Calculated properties

* La₂AgCu₄Ge₃ (space group P4̄m2, #115), neutral Ge vacancy (5-fold site), periodic cell with 30 atoms: HSEsol DOS within ~0.4 eV of EF 0.316 states/eV per atom
* PbSi₅Ge₆ (space group P3m1, #156), P on the Ge site (site 2 of 6), 1 in every 18 substituted: PBEsol DOS within ~0.4 eV of EF 0.203 states/eV per atom
* Cs₂AgPbBr₅Cl (space group I4mm, #107): LDA formation energy per atom -1.45 eV/atom
* Mo₃Ru₅ (space group P6̄m2, #187), Fe on the Mo site (site 2 of 2), 16.7% Fe doping: AM05 DOS within ~0.4 eV of EF 0.990 states/eV per atom
* Cd2ZnS3 (space group Cm), neutral S vacancy (site 3 of 6), 36-atom cell: DD-RSH-CAM calculated maximum bandgap in the neighbourhood of the Fermi energy 2.816 eV, calculated energy of the lowest unoccupied state relative to the highest occupied state 2.816 eV
* Nb₃VIr₄ (space group I4/mmm, #139): PET-OMAD-S (machine-learned potential) B0 265 GPa
* MgFe₄Sn₆ (space group I4̄2m, #121), (100) surface, slab thickness = 9.8 Å: SevenNet-0 (machine-learned potential) surface energy 1.08 J/m^2
* Ta₂NbWS₈ (space group P3m1, #156), Se on the S site (site 4 of 8), 1 in every 32 substituted: rVV10 DOS within ~0.4 eV of EF 0.522 states/eV per atom
* Rb₂MnI₆ (space group Fm3̄m, #225), neutral I vacancy, 36-atom host supercell, chemical potentials taken from the elemental phases: LDA (remark: doubtful: it includes the strain energy of another functional's geometry) formation enthalpy 1.10 eV
* lithium chloride (space group F4̄3m, #216), (110) surface, slab thickness = 7.7 Å: LAK electron affinity χ 1.49 eV
* Sc2ZnGa, (110) film, about 9 Å thick: WC electron work function 3.85 eV
* SrCF (space group C2/m, #12), (010) surface, slab thickness = 10.2 Å: r2SCAN+rVV10 calculated band gap 3.61 eV